First-principles data

bare (010) surface of NiSi (space group Pnma, b < a and b < c), surface Ni atom (bonded to 4 Si, and to Cl of the adsorbate; 0.2 Å above the adsorbate-free surface's top heavy atom; one of 2 alike) beside intact adsorbed SiCl4, adsorption density 0.89 nm⁻² by r2SCAN ΔSCF on r2SCAN+rVV10 geometries (remark: its lab check passed, but had no case like this; the thin slab distorts; the surface is metastable, as it has a lower form; its calibration, in a metal, may not carry over; at best metastable, as a reacted form is lower) → Fermi-referenced Ni 2p3/2 XPS binding energy calibrated to a single measured peak 852.86 eV
amorphous oxide with a metal composition of In:Ga:Zn = 4:2:3, O atom (bonded to 3 In; 2.63 Å from the defect) at interstitial H (charge -1; as H on metal; nearest metals In at 1.9 Å, In at 2.1 Å, In at 3.0 Å, Zn at 3.3 Å and Ga at 3.6 Å) by DFT-r2SCAN (remark: not checked against measurements; a learned potential made the glass; usually not the lowest form at this charge; without the cell's charged background, about 0.2 eV higher per unit of positive charge; with the core hole its sign may differ) → initial-state O 1s core-level binding energy shift relative to the O average in the defect-free film -0.67 eV, ΔEB(O 1s, initial state) with respect to the same site in the defect-free cell -0.39 eV
dissociation of gas-phase ZrBr2⁺ into ZrBr⁺ and Br by ωB97M-V//ωB97X-D3(BJ) (remark: not checked against measurements) → E_diss at 0 K 3.96 eV
zinc-blende GeSi [F-43m], F_i, ordered alloy phase, net charge -1 by DFT-r2SCAN → Si Bader charge (one atom, 1.8 Å from the defect center) 0.91 e, Si Bader charge (mean of 3 atoms, 2.5 Å from defect centre) 0.44 e, Ge Bader charge (mean of 3 atoms, 2.7 Å from defect centre) -0.33 e, Ge Bader charge (mean of 3 atoms, 2.9 Å from defect centre) -0.30 e, Ge Bader charge (one atom, 4.4 Å from the defect center) -0.31 e, Si Bader charge (mean of 4 atoms, 4.5 Å from defect centre) 0.36 e
an O vacancy near the interface of SiO2 on Si0.5Ge0.5(001) strained to Si, 0.3 Å into the Si0.5Ge0.5 from interface 1, at a site bonded to 2 Si by DFT-HSE06 (remark: one site in one model) → M_tot (spin) for charge state 0 0.00 μB, smallest Si-Si interatomic distance across the vacant site (charge state 0) 2.61 Å
amorphous Ga-Zn oxide (Ga:Zn = 5:1), Zn atom (bonded to 4 O; 2.48 Å from the defect) at an O vacancy holding two H (charge +2; as one H on metal and a hydroxyl; the missing O was bonded to 2 Ga and 2 Zn; nearest metals Ga at 1.8 Å, Zn at 2.2 Å, Ga at 2.3 Å, Zn at 2.5 Å and Ga at 3.2 Å) by HSE06 on r2SCAN geometries (remark: such values missed their lab check; a learned potential made the glass) → ⁶⁷Zn C_Q -17.3 MHz
bare NiSi(010), in the setting Pnma, whose b is the shortest axis versus amorphous SiO2 with 4.1 OH per nm², initial uptake of HfCl4 after the inhibitor aniline (100 Pa; a layer with a one-molecule gap in each cell wherever it stays), precursor supplied at 10 Pa by transition-state theory on optB88-vdW//r2SCAN+rVV10 (no better than guessing on published processes) (remark: r2SCAN+rVV10 missed its lab check on sticking probabilities; first steps on ideal surfaces, not a film's selectivity; one patch of a glass that a learned potential made; the limits are for a further step that takes 1 s or no time; the slab has a lower form; this approach missed its lab check on selectivity; uptake on NiSi(010) may be too low) → lower-bound log₁₀ uptake-rate ratio, NiSi(010)/SiO2, at 150 °C -6.0, lower-bound log₁₀ uptake-rate ratio, NiSi(010)/SiO2, at 250 °C -8.2, lower-bound log₁₀ uptake-rate ratio, NiSi(010)/SiO2, at 350 °C -9.5, upper bound of the log10 uptake-rate ratio of NiSi(010) to SiO2 at 150 °C 0.0, upper bound of the log10 uptake-rate ratio of NiSi(010) to SiO2 at 250 °C 0.0, upper bound of the log10 uptake-rate ratio of NiSi(010) to SiO2 at 350 °C 0.1
reaction Mo(N(CH3)2)3(NH2)* → Mo(N(CH3)2)3* + NH2* on Mo/N-terminated β-Mo2N(001) by r2SCAN+rVV10//rev-vdW-DF2 (remark: this method puts whole depositions too far uphill) → reaction energy for separately adsorbed reactants and products -0.34 eV
SiO2 on Si3N4, N atom (bonded to 1 H at 1.01 Å and 2 Si at 1.70 to 1.74 Å; 5.1 Å from the defect's centre; 2.9 Å into the amorphous Si3N4 from the interface) at an N vacancy (charge -3; 5.8 Å into the amorphous Si3N4 from the interface) in a stack by r2SCAN ΔSCF on HSE06 geometries (remark: atoms' shifts narrowly missed their lab check; one small model of the interface; atoms move off their sites) → nitrogen 1s binding energy minus its average over the interior of the amorphous Si3N4 lacking the defect -0.26 eV
reaction Al(iPr-amd)Cl* → Al(iPr-amd)* + Cl* on Al/Ni-terminated NiAl(110), iPr-amd: N,N'-diisopropylacetamidinate by rev-vdW-DF2 (remark: this method puts whole depositions too far uphill) → reaction energy for separately adsorbed reactants and products 0.39 eV
baddeleyite-type HfO2, As_Hf, charge -2, spin 1/2, about C1 symmetry, nucleus: Hf with 7 O at 1.96 to 2.27 Å, 3.29 Å from the atom with the most spin by r2SCAN on HSE06 geometries (remark: this charge is never the stable one; the isotropic part lacks core polarization) → ¹⁷⁷Hf Fermi contact hyperfine interaction 5.50 MHz, dipolar ¹⁷⁷Hf hyperfine coupling constant T (A∥ = a_iso + 2T) 0.84 MHz
bare Mo(110) versus amorphous SiO2 with 4.1 OH per nm², initial uptake of tricarbonyl(1,3-cyclohexadiene)ruthenium with no inhibitor, precursor at 10 Pa by transition-state theory on r2SCAN+rVV10 (no better than guessing on published processes) (remark: this method missed its lab check on sticking probabilities; first steps on ideal surfaces, not a film's selectivity; one patch of a glass that a learned potential made; the limits are for a further step that takes 1 s or no time; the slab has a lower form; this approach missed its lab check on selectivity; uptake on Mo(110) may be too high; uptake on SiO2 may be too low) → lower bound on the base-10 logarithm of the uptake rate on Mo(110) relative to SiO2 at 150 °C 4.6, lower bound on the base-10 logarithm of the uptake rate on Mo(110) relative to SiO2 at 250 °C 4.8, lower bound on the base-10 logarithm of the uptake rate on Mo(110) relative to SiO2 at 350 °C 4.9, upper limit of the common logarithm of the uptake rate on Mo(110) divided by that on SiO2, 150 °C 12.4, upper limit of the common logarithm of the uptake rate on Mo(110) divided by that on SiO2, 250 °C 13.5, upper limit of the common logarithm of the uptake rate on Mo(110) divided by that on SiO2, 350 °C 12.0